formula & case & method & remark & In 3d BE shift vs. the defect-free film's In mean (average of 50 In sites) [eV] & minimum In 3d core-level binding-energy shift over 50 In sites (relative to the In mean in the defect-free film) [eV] & highest In 3d core-level shift among 50 In sites, relative to the mean In 3d binding energy of the defect-free film [eV] & 1-sigma scatter of the In 3d core-electron binding energy shift (ΔCEBE) across 50 sites where the atom concerned is indium [eV] & site-averaged In 3d CLS in 3-fold oxygen coordination (12 sites, site BE minus mean In BE in the defect-free film) [eV] & site-averaged In 3d CLS in 4-fold oxygen coordination (29 sites, site BE minus mean In BE in the defect-free film) [eV] \\
\hline
amorphous-phase InGaZnO$_{4}$ & metal with a share of the trapped electrons at an O vacancy (charge 0) & HSE06 ΔSCF on r2SCAN geometries & not checked against measurements; a learned potential made the glass; some sites may ionize in a larger cell; some sites include a lasting rearrangement of the glass & -0.40 & -1.02 & 0.15 & 0.28 & -0.29 & -0.44 \\